DFT results

| formula | space group | theory | B_0 [GPa] |
|---|---|---|---|
| LaPt | P63/mmc | WC | 92 |
| Ir7Sn | Fm-3m | PBEsol | 339 |
| FeIr6Cu | P4/mmm | PET-OMat-S (machine-learned potential) | 289 |
| TaMoN2 | Pmma | HSE06 | 379 |